{"compound": "the reaction SiO* → O* + Si* on Ru(10-11)", "method": "harmonic transition-state theory on r²SCAN+rVV10//rev-vdW-DF2", "remark": "the same calculation in rev-vdW-DF2 missed its lab check on barriers", "base-10 logarithm of the forward reaction rate constant in s⁻¹ at 200 °C": 7.7, "base-10 logarithm of the forward reaction rate constant in s⁻¹ at 300 °C": 8.7, "base-10 logarithm of the forward reaction rate constant in s⁻¹ at 400 °C": 9.3, "log10 of the reverse rate constant in s⁻¹ at 300 °C, per site at unit coverages": 2.9, "base-10 logarithm of the reactive sticking coefficient at 300 °C": 0.0}
{"compound": "decomposition of B2* to 2 B* on Al-terminated Al₃Ti(110)", "method": "harmonic transition-state theory on r²SCAN+rVV10//rev-vdW-DF2", "remark": "the same calculation in rev-vdW-DF2 missed its lab check on barriers; the saddle has no imaginary mode on a rigid slab; a lower path, on which other bonds change too, may exist", "base-10 logarithm of the forward reaction rate constant in s⁻¹ at 200 °C": -12.4, "base-10 logarithm of the forward reaction rate constant in s⁻¹ at 300 °C": -7.8, "base-10 logarithm of the forward reaction rate constant in s⁻¹ at 400 °C": -4.7}
{"compound": "reaction Ru(Me-amd)(CO)* → Ru(CO)* + Me-amd* on Ru/Si-terminated CsCl-type RuSi(110)", "system": "Me-amd: N,N'-dimethylacetamidinate", "method": "harmonic transition-state theory on optB88-vdW//rev-vdW-DF2", "remark": "the same calculation in rev-vdW-DF2 missed its lab check on barriers", "base-10 logarithm of the forward reaction rate constant in s⁻¹ at 200 °C": 4.3, "base-10 logarithm of the forward reaction rate constant in s⁻¹ at 300 °C": 5.7, "base-10 logarithm of the forward reaction rate constant in s⁻¹ at 400 °C": 6.8, "log10 of the reverse rate constant in s⁻¹ at 300 °C, per site at unit coverages": 11.2}
{"compound": "SiHCl₃_ad → SiHCl₂_ad + Cl_ad on IrSi (011) (Si-terminated, axes b < a < c)", "method": "harmonic transition-state theory on r²SCAN+rVV10//rev-vdW-DF2", "remark": "the same calculation in rev-vdW-DF2 missed its lab check on barriers; the path may rise further; only an estimate, as no saddle converged", "base-10 logarithm of the forward reaction rate constant in s⁻¹ at 200 °C": 11.0, "base-10 logarithm of the forward reaction rate constant in s⁻¹ at 300 °C": 11.2, "base-10 logarithm of the forward reaction rate constant in s⁻¹ at 400 °C": 11.3, "log10 of the reverse rate constant in s⁻¹ at 300 °C, per site at unit coverages": -6.4, "base-10 logarithm of the reactive sticking coefficient at 300 °C": -0.4}
{"compound": "on Ni(111), the step SiH₂OC(CH₃)(CHC(CH₃)(O))(a) → acac(a) + SiH₂(a)", "system": "acac: acetylacetonate", "method": "harmonic transition-state theory on optB88-vdW//rev-vdW-DF2", "remark": "the same calculation in rev-vdW-DF2 missed its lab check on barriers; the saddle has no imaginary mode on a rigid slab", "base-10 logarithm of the forward reaction rate constant in s⁻¹ at 200 °C": 6.6, "base-10 logarithm of the forward reaction rate constant in s⁻¹ at 300 °C": 7.8, "base-10 logarithm of the forward reaction rate constant in s⁻¹ at 400 °C": 8.6, "log10 of the reverse rate constant in s⁻¹ at 300 °C, per site at unit coverages": 10.3}
{"compound": "CH₂CH(CH)O* + O* -> CH₂CH(C)O* + OH* on Mo (321)", "method": "harmonic transition-state theory on optB88-vdW//rev-vdW-DF2", "remark": "the same calculation in rev-vdW-DF2 missed its lab check on barriers", "log10 of the forward rate coefficient in s⁻¹ per surface site at 200 °C, for unit coverages of the reactants": -1.3, "log10 of the forward rate coefficient in s⁻¹ per surface site at 300 °C, for unit coverages of the reactants": 1.3, "log10 of the forward rate coefficient in s⁻¹ per surface site at 400 °C, for unit coverages of the reactants": 3.2, "log10 of the reverse rate constant in s⁻¹ at 300 °C, per site at unit coverages": 1.7}
{"compound": "HN(CH₃)₂* → N(CH₃)₂* + H* on Al/Co-terminated CoAl(110)", "method": "harmonic transition-state theory on r²SCAN+rVV10//rev-vdW-DF2", "remark": "the same calculation in rev-vdW-DF2 missed its lab check on barriers; the slab's lower magnetic state isn't used", "base-10 logarithm of the forward reaction rate constant in s⁻¹ at 200 °C": 4.7, "base-10 logarithm of the forward reaction rate constant in s⁻¹ at 300 °C": 6.2, "base-10 logarithm of the forward reaction rate constant in s⁻¹ at 400 °C": 7.2, "log10 of the reverse rate constant in s⁻¹ at 300 °C, per site at unit coverages": 1.2, "base-10 logarithm of the reactive sticking coefficient at 300 °C": -0.7}
{"compound": "reaction Ir(EtCp)(chd)* → Ir(cyclo[CH2CHCHCHCHCH])(EtCp)* + H* on Ir(211)", "system": "chd: 1,3-cyclohexadiene", "method": "harmonic transition-state theory on rev-vdW-DF2", "remark": "this method missed its lab check on barriers; DFT didn't follow the whole path", "base-10 logarithm of the forward reaction rate constant in s⁻¹ at 200 °C": 11.3, "base-10 logarithm of the forward reaction rate constant in s⁻¹ at 300 °C": 11.5, "base-10 logarithm of the forward reaction rate constant in s⁻¹ at 400 °C": 11.7, "log10 of the reverse rate constant in s⁻¹ at 300 °C, per site at unit coverages": -0.4, "base-10 logarithm of the reactive sticking coefficient at 300 °C": 0.0}
{"compound": "the reaction IrH(PF3)* → IrH* + PF3* on Al/Ir-terminated IrAl(110)", "method": "harmonic transition-state theory on r²SCAN+rVV10//rev-vdW-DF2", "remark": "the same calculation in rev-vdW-DF2 missed its lab check on barriers; only an estimate, as no saddle converged", "base-10 logarithm of the forward reaction rate constant in s⁻¹ at 200 °C": 1.7, "base-10 logarithm of the forward reaction rate constant in s⁻¹ at 300 °C": 3.5, "base-10 logarithm of the forward reaction rate constant in s⁻¹ at 400 °C": 4.8, "log10 of the reverse rate constant in s⁻¹ at 300 °C, per site at unit coverages": 6.2}
{"compound": "the reaction ZrCpCl2* → ZrCpCl* + Cl* on Si-terminated ZrSi2(021) (axes c < a < b)", "method": "harmonic transition-state theory on rev-vdW-DF2", "remark": "this method missed its lab check on barriers", "base-10 logarithm of the forward reaction rate constant in s⁻¹ at 200 °C": 4.5, "base-10 logarithm of the forward reaction rate constant in s⁻¹ at 300 °C": 6.0, "base-10 logarithm of the forward reaction rate constant in s⁻¹ at 400 °C": 7.0, "log10 of the reverse rate constant in s⁻¹ at 300 °C, per site at unit coverages": 6.6}
{"compound": "the reaction MoNCl4* → MoNCl3* + Cl* on Mo/N-terminated β-Mo2N(001)", "method": "harmonic transition-state theory on RPBE//rev-vdW-DF2", "base-10 logarithm of the forward reaction rate constant in s⁻¹ at 200 °C": -0.2, "base-10 logarithm of the forward reaction rate constant in s⁻¹ at 300 °C": 2.0, "base-10 logarithm of the forward reaction rate constant in s⁻¹ at 400 °C": 3.5, "log10 of the reverse rate constant in s⁻¹ at 300 °C, per site at unit coverages": -5.5}
{"compound": "CH₃CHCH₂* → CH₃CHCH* + H* on the N-terminated ε-TaN(101̄1) surface", "method": "harmonic transition-state theory on rev-vdW-DF2", "remark": "this method missed its lab check on barriers", "base-10 logarithm of the forward reaction rate constant in s⁻¹ at 200 °C": 6.2, "base-10 logarithm of the forward reaction rate constant in s⁻¹ at 300 °C": 7.5, "base-10 logarithm of the forward reaction rate constant in s⁻¹ at 400 °C": 8.5, "log10 of the reverse rate constant in s⁻¹ at 300 °C, per site at unit coverages": 2.2, "base-10 logarithm of the reactive sticking coefficient at 300 °C": 0.0}
{"compound": "TiNI_ad → TiN_ad + I_ad on the (100) facet of TiN terminated by both N and Ti", "method": "harmonic transition-state theory on optB88-vdW//rev-vdW-DF2", "remark": "the same calculation in rev-vdW-DF2 missed its lab check on barriers; no saddle was found on the path", "base-10 logarithm of the forward reaction rate constant in s⁻¹ at 200 °C": 2.3, "base-10 logarithm of the forward reaction rate constant in s⁻¹ at 300 °C": 4.2, "base-10 logarithm of the forward reaction rate constant in s⁻¹ at 400 °C": 5.6, "log10 of the reverse rate constant in s⁻¹ at 300 °C, per site at unit coverages": 12.5}
{"compound": "cleavage of the N,N'-dimethylacetamidinate ligand from AlH₂(Me-amd) adsorbed on Rh(111) (both fragments remaining adsorbed)", "system": "Me-amd: N,N'-dimethylacetamidinate", "method": "harmonic transition-state theory on RPBE//rev-vdW-DF2", "remark": "a bond is so stretched that an adsorbate may be little more than its pieces", "base-10 logarithm of the forward reaction rate constant in s⁻¹ at 200 °C": -6.1, "base-10 logarithm of the forward reaction rate constant in s⁻¹ at 300 °C": -3.3, "base-10 logarithm of the forward reaction rate constant in s⁻¹ at 400 °C": -1.4, "log10 of the reverse rate constant in s⁻¹ at 300 °C, per site at unit coverages": 10.2}
{"compound": "CFCCHC(CF₂)O(ads) → CF₂CCHCCF(ads) + O(ads) on Al-terminated θ-phase CuAl₂(001)", "method": "harmonic transition-state theory on optB88-vdW//rev-vdW-DF2", "remark": "the same calculation in rev-vdW-DF2 missed its lab check on barriers", "base-10 logarithm of the forward reaction rate constant in s⁻¹ at 200 °C": 2.9, "base-10 logarithm of the forward reaction rate constant in s⁻¹ at 300 °C": 4.8, "base-10 logarithm of the forward reaction rate constant in s⁻¹ at 400 °C": 6.2, "log10 of the reverse rate constant in s⁻¹ at 300 °C, per site at unit coverages": -7.0}
{"compound": "CoH(PF₃)₂* fragmentation step giving CoH(PF₃)* + PF₃* on an Co(0001) slab", "method": "harmonic transition-state theory on optB88-vdW//rev-vdW-DF2", "remark": "the same calculation in rev-vdW-DF2 missed its lab check on barriers; an earlier saddle may be higher; the saddle is mainly another motion than the bond's breaking", "base-10 logarithm of the forward reaction rate constant in s⁻¹ at 200 °C": 8.9, "base-10 logarithm of the forward reaction rate constant in s⁻¹ at 300 °C": 9.6, "base-10 logarithm of the forward reaction rate constant in s⁻¹ at 400 °C": 10.2}
{"compound": "NH₂* → NH* + H* on Al/Ni-terminated NiAl(110)", "method": "harmonic transition-state theory on optB88-vdW//rev-vdW-DF2", "remark": "the same calculation in rev-vdW-DF2 missed its lab check on barriers", "base-10 logarithm of the forward reaction rate constant in s⁻¹ at 200 °C": 3.9, "base-10 logarithm of the forward reaction rate constant in s⁻¹ at 300 °C": 5.5, "base-10 logarithm of the forward reaction rate constant in s⁻¹ at 400 °C": 6.6, "log10 of the reverse rate constant in s⁻¹ at 300 °C, per site at unit coverages": 3.3}
{"compound": "the reaction SiH3OC(CH3)(CHC(CH3)(O))* → SiH2OC(CH3)(CHC(CH3)(O))* + H* on Co/Si-terminated CoSi2(110)", "method": "harmonic transition-state theory on r²SCAN+rVV10//rev-vdW-DF2", "remark": "the same calculation in rev-vdW-DF2 missed its lab check on barriers; a lower, chelated state may have been missed; it probably has a faster way to split", "base-10 logarithm of the forward reaction rate constant in s⁻¹ at 200 °C": 10.9, "base-10 logarithm of the forward reaction rate constant in s⁻¹ at 300 °C": 11.2, "base-10 logarithm of the forward reaction rate constant in s⁻¹ at 400 °C": 11.3}
{"compound": "the reaction SiClI2* → SiClI* + I* on Si-terminated Mo3Si(110)", "method": "harmonic transition-state theory on rev-vdW-DF2", "remark": "this method missed its lab check on barriers", "base-10 logarithm of the forward reaction rate constant in s⁻¹ at 200 °C": 10.7, "base-10 logarithm of the forward reaction rate constant in s⁻¹ at 300 °C": 11.0, "base-10 logarithm of the forward reaction rate constant in s⁻¹ at 400 °C": 11.3, "log10 of the reverse rate constant in s⁻¹ at 300 °C, per site at unit coverages": 11.5}
{"compound": "CH₃* dissociation to CH₂* + H* over Si-terminated HfSi(210) (lattice constants b < c < a)", "method": "harmonic transition-state theory on r²SCAN+rVV10//rev-vdW-DF2", "remark": "the same calculation in rev-vdW-DF2 missed its lab check on barriers", "base-10 logarithm of the forward reaction rate constant in s⁻¹ at 200 °C": 4.8, "base-10 logarithm of the forward reaction rate constant in s⁻¹ at 300 °C": 6.3, "base-10 logarithm of the forward reaction rate constant in s⁻¹ at 400 °C": 7.3, "log10 of the reverse rate constant in s⁻¹ at 300 °C, per site at unit coverages": 3.7}
{"compound": "the reaction Ni(CH2CHCH2)2* → Ni(CH2CHCH2)* + CH2CHCH2* on Ni/Si-terminated NiSi(111)", "method": "harmonic transition-state theory on r²SCAN+rVV10//rev-vdW-DF2", "remark": "the same calculation in rev-vdW-DF2 missed its lab check on barriers", "base-10 logarithm of the forward reaction rate constant in s⁻¹ at 200 °C": 6.3, "base-10 logarithm of the forward reaction rate constant in s⁻¹ at 300 °C": 7.4, "base-10 logarithm of the forward reaction rate constant in s⁻¹ at 400 °C": 8.1, "log10 of the reverse rate constant in s⁻¹ at 300 °C, per site at unit coverages": -8.0, "base-10 logarithm of the reactive sticking coefficient at 300 °C": 0.0}
{"compound": "surface reaction cyclo[CCCHCHCHCH](ads) → cyclo[CCCCHCHCH](ads) + H(ads) on tetragonal WSi₂(112) (Si termination)", "method": "harmonic transition-state theory on RPBE//rev-vdW-DF2", "remark": "a much lower path may exist", "base-10 logarithm of the forward reaction rate constant in s⁻¹ at 200 °C": -3.2, "base-10 logarithm of the forward reaction rate constant in s⁻¹ at 300 °C": -0.5, "base-10 logarithm of the forward reaction rate constant in s⁻¹ at 400 °C": 1.4, "log10 of the reverse rate constant in s⁻¹ at 300 °C, per site at unit coverages": -2.2}
{"compound": "the reaction SiClOC(CH3)(CHC(CH3)(O))* → acac* + SiCl* on Si-terminated NiSi2(111)", "system": "acac: acetylacetonate", "method": "harmonic transition-state theory on r²SCAN+rVV10//rev-vdW-DF2", "remark": "the same calculation in rev-vdW-DF2 missed its lab check on barriers", "base-10 logarithm of the forward reaction rate constant in s⁻¹ at 200 °C": 0.0, "base-10 logarithm of the forward reaction rate constant in s⁻¹ at 300 °C": 2.5, "base-10 logarithm of the forward reaction rate constant in s⁻¹ at 400 °C": 4.3, "log10 of the reverse rate constant in s⁻¹ at 300 °C, per site at unit coverages": 8.1}
{"compound": "bond scission of adsorbed CHNH₂ that gives CHNH* and H* on copper (111)", "method": "harmonic transition-state theory on r²SCAN+rVV10//rev-vdW-DF2", "remark": "the same calculation in rev-vdW-DF2 missed its lab check on barriers", "base-10 logarithm of the forward reaction rate constant in s⁻¹ at 200 °C": 3.3, "base-10 logarithm of the forward reaction rate constant in s⁻¹ at 300 °C": 5.0, "base-10 logarithm of the forward reaction rate constant in s⁻¹ at 400 °C": 6.2, "log10 of the reverse rate constant in s⁻¹ at 300 °C, per site at unit coverages": 3.3}
{"compound": "reaction TaCp(CO)3* → TaCp(CO)2* + CO* on Al-terminated Al3Ta(110)", "method": "harmonic transition-state theory on optB88-vdW//rev-vdW-DF2", "remark": "the same calculation in rev-vdW-DF2 missed its lab check on barriers", "base-10 logarithm of the forward reaction rate constant in s⁻¹ at 200 °C": 0.8, "base-10 logarithm of the forward reaction rate constant in s⁻¹ at 300 °C": 3.0, "base-10 logarithm of the forward reaction rate constant in s⁻¹ at 400 °C": 4.6, "log10 of the reverse rate constant in s⁻¹ at 300 °C, per site at unit coverages": 2.8}
{"compound": "dissociation of adsorbed SiICH₃ into adsorbed CH₃ and SiI on the Si-terminated C54 TiSi₂(111) surface", "method": "harmonic transition-state theory on RPBE//rev-vdW-DF2", "base-10 logarithm of the forward reaction rate constant in s⁻¹ at 200 °C": 0.1, "base-10 logarithm of the forward reaction rate constant in s⁻¹ at 300 °C": 2.4, "base-10 logarithm of the forward reaction rate constant in s⁻¹ at 400 °C": 4.1, "log10 of the reverse rate constant in s⁻¹ at 300 °C, per site at unit coverages": 6.8}
{"compound": "the reaction WO(C2H4)F3* → WOF3* + C2H4* on W(110)", "method": "harmonic transition-state theory on RPBE//rev-vdW-DF2", "base-10 logarithm of the forward reaction rate constant in s⁻¹ at 200 °C": 9.0, "base-10 logarithm of the forward reaction rate constant in s⁻¹ at 300 °C": 9.8, "base-10 logarithm of the forward reaction rate constant in s⁻¹ at 400 °C": 10.4, "log10 of the reverse rate constant in s⁻¹ at 300 °C, per site at unit coverages": 1.2}
{"compound": "the reaction MoI4* + SiCl3* → MoI3* + SiCl3I* on Si-terminated hexagonal MoSi2(10-11)", "method": "harmonic transition-state theory on rev-vdW-DF2", "remark": "this method missed its lab check on barriers; the surface itself rearranges; close to its periodic image, so may depend on the cell's size; only an estimate, as no saddle converged; further bonds break past the saddle", "log10 of the forward rate coefficient in s⁻¹ per surface site at 200 °C, for unit coverages of the reactants": 6.4, "log10 of the forward rate coefficient in s⁻¹ per surface site at 300 °C, for unit coverages of the reactants": 7.5, "log10 of the forward rate coefficient in s⁻¹ per surface site at 400 °C, for unit coverages of the reactants": 8.3, "log10 of the reverse rate constant in s⁻¹ at 300 °C, per site at unit coverages": 11.8}
{"compound": "reaction SiN(CH3)2* + H* → HN(CH3)2* + Si* on Si-terminated TiSi(210) (axes b < c < a)", "method": "harmonic transition-state theory on optB88-vdW//rev-vdW-DF2", "remark": "the same calculation in rev-vdW-DF2 missed its lab check on barriers; the saddle is only one stage's, and another may be higher; DFT didn't follow the whole path", "log10 of the forward rate coefficient in s⁻¹ per surface site at 200 °C, for unit coverages of the reactants": 0.3, "log10 of the forward rate coefficient in s⁻¹ per surface site at 300 °C, for unit coverages of the reactants": 2.6, "log10 of the forward rate coefficient in s⁻¹ per surface site at 400 °C, for unit coverages of the reactants": 4.2, "log10 of the reverse rate constant in s⁻¹ at 300 °C, per site at unit coverages": 3.3}